{"formula": "Ag2Cu3In", "sg": "P-62m", "xc": "PET-MAD-S 1.6 (machine-learned potential)", "single-crystal elastic constant C44 [GPa]": 35.33, "Voigt-Reuss-Hill Poisson ratio ν_VRH": 0.361, "polycrystalline longitudinal elastic wave velocity vl [km/s]": 3.930, "polycrystalline transverse sound velocity [km/s]": 1.832, "ΘD (elastic) [K]": 248.0}
{"formula": "Pd2AuIn2", "sg": "P3m1", "xc": "PET-OMat-S (machine-learned potential)", "single-crystal elastic constant C44 [GPa]": 14.85, "Voigt-Reuss-Hill Poisson ratio ν_VRH": 0.392, "polycrystalline longitudinal elastic wave velocity vl [km/s]": 3.392, "polycrystalline transverse sound velocity [km/s]": 1.429, "ΘD (elastic) [K]": 177.2}